{"formula": "Si2N2O", "sg": "Cmc21", "case": "Cu on Si's site, charge +1, spin 2, about C1 symmetry", "xc": "PBEsol on HSE06 geometries", "net spin on all the Cu atoms [electrons]": 0.89, "net spin on all the N atoms [electrons]": 2.54, "net spin on all the O atoms [electrons]": 0.49, "net spin on all the Si atoms [electrons]": 0.07}
{"formula": "the gas-phase reaction GeH3(NEtMe) → GeH4 + MeN=CHMe", "xc": "r²SCAN-D4//PBE0-D3(BJ)", "remark": "not checked against measurements", "activation enthalpy at 298 K (one step) [kJ/mol]": 286.1}
{"formula": "amorphous In-Ga-Zn oxide (In:Ga:Zn = 2:2:1)", "case": "O atom (bonded to 2 Ga and 1 Zn at 1.84 to 1.92 Å), defect-free, quenched sample 1", "xc": "HSE06 on r²SCAN geometries", "remark": "such values missed their lab check; a learned potential made the glass", "quadrupole coupling C_Q of ¹⁷O [MHz]": 5.22}
{"formula": "amorphous TiO₂ with 4.1×10¹⁴ OH/cm²", "case": "reaction O-H* + Hf(NMe2)4 → O-Hf(NMe2)3* + HNMe2 (Hf(NMe2)4 = tetrakis(dimethylamido)hafnium) at a full inhibitor layer of pyridine (bound by pyridine + H* → C5H6N*; 1.4 per nm²), 1.46 nm² slab cell, gas phase at 10 Pa", "xc": "transition-state theory on optB88-vdW//r²SCAN+rVV10", "remark": "not checked against measurements; from a constrained structure, not a true saddle; one patch of a glass that a learned potential made; the reference layer relaxed to a lower form; with estimated vibrations", "Arrhenius activation energy of the reaction from the adsorbed state (250 °C) [eV]": 0.68, "log10 of the rate constant of the reaction from the adsorbed state in s⁻¹ (250 °C)": 6.5, "log10 of the reaction probability per collision (250 °C)": 0.0}
{"formula": "Ta(NH₃)F₃* → TaF₃* + NH₃* on TaN(101̄1) (ε phase, N-term.)", "xc": "harmonic transition-state theory on RPBE//rev-vdW-DF2", "log10 of the forward rate constant in s⁻¹ (200 °C)": 9.1, "log10 of the forward rate constant in s⁻¹ (300 °C)": 9.8, "log10 of the forward rate constant in s⁻¹ (400 °C)": 10.3, "log10 of the backward rate constant in s⁻¹ (300 °C, per site at unit coverages)": 3.6}
{"formula": "LaRuSi", "sg": "No. 129", "case": "r²SCAN geometry", "xc": "LAK + Boltzmann transport with a constant relaxation time", "remark": "the same calculation in r2SCAN missed its lab check on Hall coefficients for a constant mean free path; a component's sign depends on the scattering that is assumed", "ordinary weak-field Hall coefficient at 295 K (negative if electron-like) (field along a) [×10⁻¹⁰ m³/C]": -0.965, "ordinary weak-field Hall coefficient at 295 K (negative if electron-like) (field along c) [×10⁻¹⁰ m³/C]": 2.29, "ordinary weak-field Hall coefficient at 295 K (negative if electron-like) (averaged over directions) [×10⁻¹⁰ m³/C]": 0.121}
{"formula": "W (110), bare", "case": "reaction [C5H7O2]* + Hf(NMe2)4 → NMe2* + [C5H7O2]Hf(NMe2)3* (Hf(NMe2)4 = tetrakis(dimethylamido)hafnium) at a full inhibitor layer of acetylacetone (enol) (bound by Hacac → C5H7O2* + ½ H2; 2.7 per nm²), 1.48 nm² slab cell, gas phase at 10 Pa", "xc": "transition-state theory on optB88-vdW//r²SCAN+rVV10", "remark": "not checked against measurements; from a constrained structure, not a true saddle; the final products' energy is unknown; with estimated vibrations", "log10 of the net rate per site in s⁻¹, ignoring competing reactions (150 °C)": -32.3, "log10 of the net rate per site in s⁻¹, ignoring competing reactions (250 °C)": -27.5, "log10 of the net rate per site in s⁻¹, ignoring competing reactions (350 °C)": -24.1}
{"formula": "wurtzite-phase ZnO(0001) ALD starting surface with 5.6 bridging hydroxyls (OH) per nm²", "case": "reaction O-H* + GaEt3 → O-GaEt2* + C2H6 (first ligand exchange), 1.08 nm² supercell", "xc": "r²SCAN+rVV10", "remark": "the polar slab has an unscreened field", "zero-point correction to the activation barrier (from an intermediate) [eV]": -0.13, "zero-point correction to the transition-state energy (relative to the separated reactants) [eV]": 0.04, "zero-point correction to the adsorption energy before reaction [eV]": 0.06, "zero-point correction to the reaction energy (from the separated reactants to the separated products) [eV]": 0.07}
{"formula": "Mo (110), bare", "case": "reaction BuPO3H2 → PC4H11O2* + O* (BuPO3H2 = butylphosphonic acid), surface cell area 1.12 nm²", "xc": "r²SCAN+rVV10", "remark": "this method missed its lab check on barriers", "activation barrier (from the adsorbed state) [eV]": 0.86, "transition-state energy (relative to the separated reactants) [eV]": -1.16}
{"formula": "the reaction chd* → cyclo[CH2CHCHCHCHCH]* + H* on Ru(0001) precovered with 1.9 (EtCp) per nm²", "case": "1.59 nm² cell, chd: 1,3-cyclohexadiene", "xc": "harmonic transition-state theory on optB88-vdW//rev-vdW-DF2", "remark": "the same calculation in rev-vdW-DF2 missed its lab check on clean surfaces' barriers; may be too fast, as any rise to the separated fragments isn't counted", "log10 of the forward rate constant in s⁻¹ (200 °C)": 9.9, "log10 of the forward rate constant in s⁻¹ (300 °C)": 10.4, "log10 of the forward rate constant in s⁻¹ (400 °C)": 10.8}
{"formula": "C6H6 adsorbed on Si-terminated Mo5Si3(110)", "xc": "RPBE//rev-vdW-DF2", "remark": "the same calculation in rev-vdW-DF2 missed its lab check", "adsorption energy (negative if bound) [eV]": 0.87, "formation energy (against CH4(g) and H2(g)) [eV]": 7.86}
{"formula": "bare (100)-oriented copper surface", "case": "ordered monolayer of the phosphonic acid C6H7O3P (R-PO(OH)2 → RPO3* + H2, R = phenyl), grafting density 3.94 molecules/nm², 2 per simulation cell", "xc": "BEEF-vdW on rev-vdW-DF2 geometries", "remark": "this kind of calculation missed its lab check; such changes were mostly too negative", "change in work function on coating [eV]": -0.01}
{"formula": "the gas-phase reaction BiMe2(NH2) → BiMe2 + NH2", "xc": "a collision-limit estimate on PBE0-D3(BJ)", "remark": "not checked against measurements", "log10 of an upper bound on the high-pressure rate constant in s⁻¹ (200 °C)": -7.5, "log10 of an upper bound on the high-pressure rate constant in s⁻¹ (300 °C)": -3.2, "log10 of an upper bound on the high-pressure rate constant in s⁻¹ (400 °C)": -0.1}
{"formula": "polar orthorhombic (Pca21) Hf0.5Zr0.5O2 with Sc on 12.5% of the cation sites and compensating vacancies on 3.12% of the O sites", "case": "(111) film at -2% biaxial strain, one quasi-random Hf14Zr14Sc4O62 cell, single domain, axis 1 the long one and 3 along the polarization as counted from fluorite", "xc": "DFT (PBEsol)", "remark": "not checked against measurements; the polar phase is strongly distorted", "piezoelectric constant e31 [C/m²]": 1.87, "piezoelectric constant e32 [C/m²]": -2.00, "piezoelectric constant e15 [C/m²]": 0.39, "piezoelectric constant e24 [C/m²]": 1.25}
{"formula": "amorphous InGaZnO4", "case": "Zn atom (with a share of the trapped electrons; neighbours O at 2.00, 2.02 and 2.05 Å; nearest metal Zn at 2.51 Å; 1.75 Å from the defect) at an O vacancy (charge 0; the missing O was bonded to 1 Ga and 3 Zn; nearest metals Zn at 1.7 Å, Zn at 1.8 Å, Ga at 1.8 Å, Zn at 2.6 Å and In at 3.4 Å)", "xc": "DFT (r2SCAN)", "remark": "not checked against measurements; a learned potential made the glass; with the core hole its sign may differ", "initial-state Zn 1s binding-energy shift (relative to its element's mean in the defect-free film) [eV]": 0.89, "initial-state Zn 1s binding-energy shift (relative to the same atom without the defect) [eV]": 0.70}
{"formula": "missing oxygen atom in amorphous In-Ga-Zn oxide with In, Ga and Zn in the atomic ratio 2:1:1", "case": "realization no. 7 of the 171-atom cell", "xc": "HSE06 (relaxed in HSE06)", "remark": "a learned potential made the glass; not checked against measurements; the RPA puts such levels lower in energy", "transition level below conduction band (+2/0, between each charge's most stable site) [eV]": -0.23}